{"formula": "tetragonal Al4TaC5", "sg": "I4/m", "xc": "r2SCAN+SOC", "calculated Eg [eV]": 0.0}